{"formula": "Li3H3I2ClBr3", "sg": "Cm, no. 8", "case": "biaxial ε∥ = +0.5%, (001) plane", "xc": "DFT (PBEsol)", "lowest optical phonon at the zone centre (negative if imaginary) [cm⁻¹]": 26.56, "mean electronic relative permittivity": 3.220, "long-wavelength refractive index (mean over directions)": 1.794}
{"formula": "intermetallic Pt4Pd", "sg": "R-3m, no. 166", "xc": "PET-OMAD-S (machine-learned potential)", "elastic constant C44 [GPa]": 31.85, "Poisson's ratio (Hill average)": 0.416, "longitudinal speed of sound in a polycrystal [km/s]": 3.986, "transverse speed of sound in a polycrystal [km/s]": 1.508, "elastic Debye temperature [K]": 207.1}
{"formula": "Zn5S4Te", "sg": "I-4m2, no. 119", "xc": "PBE0-1/3", "remark": "without LO-TO splitting", "highest zone-center phonon frequency [cm⁻¹]": 329}
{"formula": "Ga3AlNAs3", "sg": "Pmm2, no. 25", "xc": "HISS", "calculated band gap [eV]": 1.23}